According to HSE06 at r2SCAN's lattice, substitutional S on the Si site (S_Si) in 4H-SiC (4H polytype, charge +2, C3v symmetry, local vibrational mode: the highest of 3, mostly of atoms other than the defect's S, in a phonon gap) (remark: its lab check passed, but had no case like this) has a harm. freq. of 711 cm^-1. At the RPBE at r2SCAN's lattice level, the N-Zn pair (N_O–Zn_Sn) in rutile SnO2 (P42/mnm) (charge +2, C1 symmetry, local vibrational mode: the highest of 2 found about its light atoms) (remark: its lab check passed, but had no case like this) shows a harm. freq. of 993 cm^-1. At the rev-vdW-DF2 level, the band of the antisymmetric deformation of CH3 bonded to N (the lower in wavenumber of 2 such; one mode per cell) at the reacting site after the step Ti(NMe2)4 → Ti(NMe2)3* + NMe2* on Ru(0001) covered by a quarter monolayer of hcp-hollow O in a (2×2) structure (1.0 nm² surface cell) (remark: such values missed their lab check in r2SCAN+rVV10; the product may have lower forms) shows a harm. freq. of 1311 cm^-1. According to HSE06 at r2SCAN's lattice, the Mg-N pair (Mg_Zr–N_O) in baddeleyite (ZrO2) (charge +3, at a 3-fold site of O, C1 symmetry, local vibrational mode: the 3rd highest of 3) (remark: its lab check passed, but had no case like this) has a harm. freq. of 887 cm^-1. According to GGA-PBEsol, the band of the O-H stretch of weakly hydrogen-bonded OH bonded to Si (one mode per cell) at the reacting site before the step O-HfCl3* + iPrOH → O-HfCl2(OiPr)* + HCl (earlier: HfCl4 binds at O-H and loses Cl as HCl) on OH-terminated α-cristobalite SiO2(101) with 4.9 single Si-OH groups per nm² (1.6 nm² surface cell) (remark: such values missed their lab check in r2SCAN+rVV10) has a harm. freq. of 3611 cm^-1. According to rev-vdW-DF2, the band of the bend of SiH bonded to three Ir (the lower in wavenumber of 2 such; one mode per cell) at the reacting site after the step SiH2Cl* → SiH2* + Cl* (earlier: SiH2Cl2 dissociates at its bond to Cl) on bare Ir(111) (1.0 nm² cell) (remark: such values missed their lab check in r2SCAN+rVV10; one H had left the Si atom beforehand, which the equation doesn't show; the product may have lower forms) has a harm. freq. of 498 cm^-1. At the RPBE level, the Al-N pair (Al_Ge–N_Ge) in Ge (at the measured lattice, charge 0, C3v symmetry, local vibrational mode: the highest of 4, shared by the defect's N and Al) shows an ω_harm (64-site cell, 1 k-point) of 514 cm^-1. According to r2SCAN+rVV10, the band of the antisymmetric C-H stretch of CH3 bonded to N (the 2nd highest in wavenumber of 3 such; one mode per cell) at the reacting site after the step SiMe3(NMe2) → SiMe3* + NMe2* on bare β-Si3N4(0001) (1.5 nm² cell) (remark: such values missed their lab check in r2SCAN+rVV10; the product may have lower forms) has a harm. freq. of 3092 cm^-1, an anharmonic vibrational frequency in the Morse approximation of 2954 cm^-1 and a harmonic wavenumber after deuteration (H → D) of 2291 cm^-1.